{"compound": "RuV3", "space_group": "Fm-3m, no. 225", "system": "v_Ru^{×}, 32-atom cell, Ru-rich", "method": "hybrid DFT (HSE06)", "remark": "doubtful: it includes the strain energy of another functional's geometry", "defect formation energy [eV]": 5.46}
{"compound": "GaTi3Zr3Sb2", "space_group": "P-62m, no. 189", "system": "Sb_i^{×}, 27-atom cell, from the pure elements", "method": "TM", "remark": "doubtful: it includes the strain energy of another functional's geometry", "defect formation energy [eV]": 2.80}
{"compound": "Zn8SeTe7", "space_group": "Cm", "system": "neutral Zn interstitial, 32-atom cell, from the pure elements", "method": "hybrid DFT (HSE06)", "remark": "doubtful: it includes the strain energy of another functional's geometry", "defect formation energy [eV]": 2.16}
{"compound": "InGaPAs", "space_group": "P2", "system": "neutral In-on-As antisite (site 2 of 2), 24-atom cell, from the pure elements", "method": "MS1", "remark": "doubtful: it includes the strain energy of another functional's geometry", "defect formation energy [eV]": 2.22}
{"compound": "Ru12Zr2Si7", "space_group": "P-6, no. 174", "system": "Zr_i^{×}, 42-atom cell, from the pure elements", "method": "DFT (PBEsol)", "defect formation energy [eV]": 2.99}
{"compound": "Be4B", "space_group": "P4/nmm, no. 129", "system": "B_Be^{×} (11-fold site), 40-atom cell, B-rich", "method": "LAK", "remark": "doubtful: it includes the strain energy of another functional's geometry", "defect formation energy [eV]": 1.27}
{"compound": "Ti5ScN6", "space_group": "C2/m, no. 12", "system": "V_N^{×} (site 2 of 2), 36-atom cell, from the pure elements", "method": "PET-MAD-S 1.6 (machine-learned potential)", "defect formation energy [eV]": 3.01}
{"compound": "MgSO4", "space_group": "Pmn21", "system": "neutral O vacancy (site 2 of 3), 24-atom cell, from the pure elements", "method": "r2SCAN+D3(BJ)-ATM", "defect formation energy [eV]": 2.99}
{"compound": "HgGa4As4S", "space_group": "Cm", "system": "neutral As vacancy (site 4 of 4), 30-atom cell, from the pure elements", "method": "PBEsol+D3(BJ)", "remark": "doubtful: it includes the strain energy of another functional's geometry", "defect formation energy [eV]": 3.50}
{"compound": "In3Sc4YN8", "space_group": "C2/m, no. 12", "system": "V_N^{×} (next to 1 In and 5 Sc), 32-atom cell, from the pure elements", "method": "hybrid DFT (HSE06)", "remark": "doubtful: it includes the strain energy of another functional's geometry", "defect formation energy [eV]": 3.52}
{"compound": "SnPbSSe", "space_group": "P2/m, no. 10", "system": "Sn_S^{×}, 32-atom cell, from the pure elements", "method": "r2SCAN+SOC", "remark": "doubtful: it includes the strain energy of another functional's geometry", "defect formation energy [eV]": 1.90}
{"compound": "SnGaAg4", "space_group": "C2/m, no. 12", "system": "Ag_i^{×}, 24-atom cell, from the pure elements", "method": "PET-OMat-S (machine-learned potential)", "defect formation energy [eV]": 0.66}
{"compound": "AgAuTe4", "space_group": "P2/c, no. 13", "system": "Ag_Au^{×}, 24-atom cell, from the pure elements", "method": "DFT (PBEsol)", "defect formation energy [eV]": 0.32}
{"compound": "Sn2Pb2S3Te", "space_group": "P-1, no. 2", "system": "V_Sn^{×}, 32-atom cell, from the pure elements", "method": "DFT (r2SCAN)", "defect formation energy [eV]": 0.57}
{"compound": "Nb4Ta4CN3", "space_group": "P3m1, no. 156", "system": "V_N^{×} (site 2 of 3), 48-atom cell, from the pure elements", "method": "r2SCAN+SOC", "remark": "doubtful: it includes the strain energy of another functional's geometry", "defect formation energy [eV]": 3.16}
{"compound": "BaBi4O6Cl2", "space_group": "I4/mmm", "system": "neutral O vacancy (next to 4 Bi), 26-atom cell, from the pure elements", "method": "rVV10", "defect formation energy [eV]": 3.87}
{"compound": "Pt3Sr", "space_group": "R-3m, no. 166", "system": "O_i^{×}, 36-atom cell, Sr-rich", "method": "hybrid DFT (HSE06)", "remark": "doubtful: it includes the strain energy of another functional's geometry", "defect formation energy [eV]": -0.37}
{"compound": "In7P5As2", "space_group": "P1, no. 1", "system": "V_P^{×} (site 1 of 5), 28-atom cell, from the pure elements", "method": "hybrid DFT (HSE06)", "remark": "doubtful: it includes the strain energy of another functional's geometry", "defect formation energy [eV]": 3.04}
{"compound": "MnLaO3", "space_group": "Pnma, no. 62", "system": "V_La^{×}, 40-atom cell, from the pure elements", "method": "DFT (PBEsol)", "defect formation energy [eV]": 5.90}
{"compound": "Cd3ZnS4", "space_group": "P3m1", "system": "neutral S vacancy (site 2 of 8), 48-atom cell, from the pure elements", "method": "DFT (PBEsol)", "defect formation energy [eV]": 2.48}
{"compound": "ReTa2S5Se", "space_group": "Cm, no. 8", "system": "S_i^{×}, 36-atom cell, from the pure elements", "method": "r2SCAN+D3(BJ)", "defect formation energy [eV]": 2.13}
{"compound": "ordered InP0.6Sb0.4", "space_group": "C2, no. 5", "system": "V_Sb^{×}, 30-atom cell, from the pure elements", "method": "PET-MAD-S 1.6 (machine-learned potential)", "defect formation energy [eV]": 2.53}
{"compound": "U2Cs2O7", "space_group": "C2/m, no. 12", "system": "V_O^{×} (4-fold site), 33-atom cell, from the pure elements", "method": "DFT (PBEsol)", "defect formation energy [eV]": 4.22}
{"compound": "Ga4CdO7", "space_group": "C2/c, no. 15", "system": "O_i^{×}, 24-atom cell, from the pure elements", "method": "DFT-LDA", "remark": "doubtful: it includes the strain energy of another functional's geometry", "defect formation energy [eV]": 1.26}